Calculated properties

## orthorhombic RuB$_{2}$, strained +1.5% in shear between [001] and [100]
PET-OMat-S (machine-learned potential) results
remark: without LO-TO splitting
ω$_{max}$(Γ): 802 1/cm

## VNi$_{2}$Si$_{2}$ (space group P4/mbm)
r2SCAN results
mean atomic volume: 11 Å³/atom

## SnHgS$_{2}$ (space group P3m1)
r2SCAN results
remark: doubtful: it relaxed to a cell whose proportions differ from the given one's by over 8%
directionally averaged hole effective mass (harmonic mean): 0.568 m_0

## FeB$_{2}$ (space group P6/mmm)
rVV10 results
remark: without LO-TO splitting
ω$_{max}$(Γ): 798 1/cm

## Zr2TaN3 (space group Immm), on the lattice of Zr2VN3
LDA results
electronic density of states near the Fermi level (within about 0.2 eV): 0.346 states/eV per atom

## FeGa (space group Cmcm)
PBEsol+SOC results
remark: not the ground state
electronic density of states near the Fermi level (within about 0.2 eV): 0.899 states/eV per atom
maximum local spin moment: 2.011 μ_B
maximum absolute m$_{orb}$ over all atomic sites: 0.075 μ_B

## W$_{2}$Mo$_{2}$Si$_{7}$Ge (space group I4mm)
optB88-vdW results
mean atomic volume: 14 Å³/atom

## CuAgSn (space group R-3m)
PET-MAD-S 1.6 (machine-learned potential) results
mean atomic volume: 19 Å³/atom

## zinc-blende BN, +1.6% isotropic strain within the (110) plane
GFN1-xTB (tight binding) results
ΔE vs. the undeformed cell: 9.140 meV per atom
mean in-plane stress (negative in compression): 15.13 GPa

## Cu$_{2}$SnO$_{2}$ (space group C2/c)
r²SCAN+rVV10 results
mean atomic volume: 13 Å³/atom

## Ti$_{2}$PdAu (space group Fm$\bar{3}$m), constrained to the Sc$_{2}$PdAu lattice
HSE06 results
theoretical E$_{gap}$: 0.0 eV

## Ti$_{2}$SiO$_{6}$ (space group C2)
r2SCAN results
theoretical E$_{gap}$: 4.2 eV